{"compound": "Tl2CrCl3F", "space_group": "Cmmm", "method": "r2SCAN+U+rVV10", "hole mass along the a-axis [m0]": 1.7, "hole effective mass along the b axis [m0]": 9.5}
{"compound": "Ba₅Sb₃", "space_group": "P6₃/mcm", "method": "r2SCAN+rVV10", "effective hole mass parallel to the ab plane [m0]": 1.9, "effective hole mass along the crystallographic c axis [m0]": 9.8}
{"compound": "RbK₂CrF₈", "space_group": "P2/m", "method": "r2SCAN+U", "hole effective mass at 15° from [101̄] [m0]": 28, "hole effective mass along the b axis [m0]": 34, "hole effective mass at 13° from [101] [m0]": 44}
{"compound": "Fe2OsCl8", "space_group": "P-1", "method": "r2SCAN+U+rVV10", "mh* (3° from b) [m0]": 3.9, "m* of holes at 4° from the a-axis [m0]": 12}
{"compound": "K₂Os(OH)₆", "space_group": "P1̄", "method": "DFT (r2SCAN)", "hole mass 4° off the c-axis [m0]": 2.6, "hole effective mass at 17° from [11̄0] [m0]": 12, "hole effective mass at 22° from [111̄] [m0]": 31}
{"compound": "Cs8Br3Cl4", "space_group": "C2/m", "method": "r2SCAN+rVV10", "mh at 3° to the (001) plane normal [m0]": 3.0, "hole effective mass along the b axis [m0]": 3.0, "m* of holes at 3° from the a-axis [m0]": 3.1}
{"compound": "CaZnFe(AsO₄)₂(O₂)", "space_group": "P1̄", "method": "r2SCAN+U", "m* of holes at 2° from the a-axis [m0]": 0.98, "hole effective mass mh* at 14° from the b* axis [m0]": 9.8}
{"compound": "Rb₃K₂UO₆", "space_group": "C2/m", "method": "DFT (r2SCAN)", "mh at 7° to the (001) plane normal [m0]": 5.5, "hole effective mass along the b axis [m0]": 9.7, "m* of holes at 7° from the a-axis [m0]": 28}
{"compound": "Sr₃Ru₂O₉", "space_group": "P1̄", "method": "DFT (r2SCAN)", "hole effective mass at 2° from [110] [m0]": 3.6, "hole effective mass at 7° from [11̄0] [m0]": 8.2}
{"compound": "Na₂V₃SeS₆", "space_group": "Amm2", "method": "DFT (r2SCAN)", "hole mass along the a-axis [m0]": 2.3, "effective hole mass along the crystallographic c axis [m0]": 3.2, "hole effective mass along the b axis [m0]": 4.4}
{"compound": "Cs2AmCl6", "space_group": "I4/mmm", "method": "r2SCAN+rVV10", "effective hole mass parallel to the ab plane [m0]": 3.6, "effective hole mass along the crystallographic c axis [m0]": 1.2}
{"compound": "BaRuV₂O₈", "space_group": "C2/m", "method": "DFT (r2SCAN)", "hole effective mass along the b axis [m0]": 1.0, "hole mass along the a-axis [m0]": 3.0}